Computed values

According to RPBE + harmonic transition-state theory on rescaled r2SCAN geometries and vibrations, interstitial B diffusion in VC (Fm-3m, #225) (remark: not checked against measurements; run without spin, though r2SCAN would give the crystal moments; most of the impurity would be trapped at vacancies, so a measured diffusivity would be lower) has a log₁₀[D(100 °C)/(m² s⁻¹)] of -36.2, a log₁₀[D(400 °C)/(m² s⁻¹)] of -22.9, a log₁₀[D(800 °C)/(m² s⁻¹)] of -16.7, an apparent activation energy of the diffusion coefficient at 400 °C of 2.21 eV and a log₁₀ of the diffusivity prefactor in m²/s at 400 °C of -6.4.